Calculated properties

InCo2Mn (Fm-3m, cubic) was studied in optB88-vdW, where its C12 equals 138.4 GPa, its C44 equals 94.77 GPa, its maximum atom-resolved spin moment equals 2.921 μ_B, its isotropic Poisson ratio (VRH) equals 0.330, its polycrystalline longitudinal elastic wave velocity v_l equals 5.176 km s⁻¹ and its v_t (polycrystal) equals 2.610 km s⁻¹.
Within r²SCAN, TiZrSrBaO6 (F-43m, cubic) (+4.5% uniaxial strain along [001], other dimensions held) (remark: doubtful) is found to have a m_h* (harmonic average over directions) of 1.308 m_e.
V3Zn (Pm-3m) was studied in PET-OMat-S (machine-learned potential), where its E_f equals 0.06 eV atom⁻¹.
ordered InSe1.25S0.75 (Cm, monoclinic) (Cm order with 52% unlike pairs) was studied in DD-RSH-CAM, where its theoretical direct band gap equals 1.171 eV.
Mo2W2SSe7 (P3m1, trigonal) (+1% biaxial strain in the (0001) plane) was studied in GLLB-SC, where its m_h* (harmonic average over directions) equals 1.163 m_e.
Within EAM (force field), Ni3Co4Pt3 (P3m1) is found to have a volume of 12.1 Å³/atom.
Zn4Ag5W (P4/mmm, tetragonal) was studied in GGA-PBEsol (remark: without LO-TO splitting), where its ω_max(Γ) equals 184 cm⁻¹.
IrHfSb (P-42m, tetragonal) was studied in GGA-PBEsol, where its E_f equals -0.64 eV atom⁻¹.
Sn5Ge2C3 (R3m) was studied in GGA-PBEsol, where its E_f equals 0.56 eV atom⁻¹.
YbH4N2 (I41/amd) was studied in DD-r2SCANH (remark: 4f levels left out), where its theoretical direct band gap equals 5.629 eV.
pyrochlore bismuth stannate (Fd-3m, cubic) (+2% biaxial strain in the (110) plane, other dimensions held) was studied in r²SCAN, where its theoretical direct band gap equals 3.314 eV.
GaZnHf4N2 (P-6m2, hexagonal) (+2% uniaxial strain along [11-20]) was studied in GGA-PBEsol, where its volume equals 15.3 Å³/atom.
Sc2S2Se (Immm) was studied in HSE, where its E_f equals -2.07 eV atom⁻¹.
Within SevenNet-0 (machine-learned potential), Ga2In4PdLa (P4/mmm, tetragonal) is found to have a B_0 of 62 GPa.
SnLi8GeO8 (Amm2, orthorhombic) was studied in r²SCAN, where its a equals 6.194 Å, its cell parameter along the b axis equals 7.944 Å, its c-axis lattice parameter equals 7.289 Å, its crystal density equals 3.471 g cm⁻³, its mean nearest-neighbor separation equals 1.881 Å and its shortest Ge–neighbor distance in the first coordination shell equals 1.772 Å.
Cu3Ni3Sn2 (Pm) (+2.4% biaxial strain in the (010) plane) was studied in r²SCAN, where its volume equals 13.5 Å³/atom.